First-principles data

According to HSE06, Cu3Ga2(SeO3)6 [P21/c] has a theoretical least direct gap of 3.39 eV. According to r²SCAN+rVV10, C14H14Br2N6O [P-1, #2] has an electrons per atom (filled shells, C 2p) of 2.7, a band centre from the valence band top (filled shells, C 2p) of -5.11 eV, an electrons per atom (filled shells, H 1s) of 0.6, a band centre from the valence band top (filled shells, H 1s) of -5.77 eV, an electrons per atom (filled shells, O 2p) of 5.0 and a band centre from the valence band top (filled shells, O 2p) of -3.70 eV. At the r²SCAN shifted to the HSE06 gap level, RbNbO(P2O7) [P2_1/c, #14] shows an onset of direct absorption at 1 per μm of 5.14 eV, a theoretical onset above band gap of 0.01 eV, an onset of direct absorption at 10 per μm of 5.21 eV, a direct absorption at 589 nm of 0.00 per μm and an efficiency of an ideal solar cell 0.5 μm thick by direct absorption of 0.0 %. At the r²SCAN level, Sc4GaAlN2 [P-6m2] shows a field gradient Vzz (Ga) of -18.6 ×10²¹ V/m², a field gradient's asymmetry (Ga) of 0.00, a quadrupole coupling size (Ga) of 77.0 MHz, a highest NQR line (Ga) of 38.5 MHz, a field gradient Vzz (Al) of -5.50 ×10²¹ V/m² and a field gradient's asymmetry (Al) of 0.00. At the r²SCAN level, V2W3Cr [Cmmm, #65] shows a states at the Fermi level per eV per atom of its element (V 3d) of 0.47, a states at the Fermi level per eV per atom of its element (W 5d) of 0.28 and a states at the Fermi level per eV per atom of its element (Cr 3d) of 0.37. According to r²SCAN, Ba2AgGa4Al3 [P-4m2] has a states at the Fermi level per eV per atom of its element (Ba 5d) of 0.38, a states at the Fermi level per eV per atom of its element (Ag 4d) of 0.082, a states at the Fermi level per eV per atom of its element (Ga 4s) of 0.049, a states at the Fermi level per eV per atom of its element (Ga 4p) of 0.39 and a states at the Fermi level per eV per atom of its element (Al 3p) of 0.22. At the r²SCAN level, YAg2Al [Fm-3m, #225] shows a states at the Fermi level per eV per atom of its element (Y 4d) of 0.69, a states at the Fermi level per eV per atom of its element (Ag 4d) of 0.054 and a states at the Fermi level per eV per atom of its element (Al 3p) of 0.37. At the r²SCAN level, Li5RhO4 [P2/m, #10] shows an electrons per atom (filled shells, Rh 4d) of 7.4, a band centre from the valence band top (filled shells, Rh 4d) of -2.55 eV, an electrons per atom (filled shells, O 2p) of 5.3 and a band centre from the valence band top (filled shells, O 2p) of -3.53 eV. According to r²SCAN, CePa8 [I4/mmm, #139] has a reflectance (450 nm) of 69 %, a reflectance (550 nm) of 71 %, a reflectance (633 nm) of 72 % and a reflectance (650 nm) of 72 %. At the r²SCAN level, CaIrGa3Al [Pmma] shows a resistivity times mean free path along worst axis of 31.7 ×10⁻¹⁶ Ω m². At the r²SCAN+rVV10 level, Gd2CI2 [P-3m1, #164] shows an electron effective mass of 0.59 electron masses. At the r²SCAN level, Nb3Au [Cmmm, #65] shows an interband ε2 (3 eV) of 17 and an interband ε2 (5 eV) of 14.